transition-state theory on optB88-vdW//r²SCAN+rVV10 (no better than guessing on published processes) predicts that the initial uptake of bis(hexafluoroacetylacetonato)copper with no inhibitor on bare Cu(111) vs. a-SiO2 (4.1 OH/nm²) (precursor at 10 Pa) (remark: r2SCAN+rVV10 missed its lab check on sticking probabilities; first steps on ideal surfaces, not a film's selectivity; one patch of a glass that a learned potential made; the slab has a lower form; this approach missed its lab check on selectivity; uptake on Cu(111) may be too high) has a decadic logarithm of the uptake rate ratio r(Cu(111))/r(SiO2) at 250 °C of 1.2.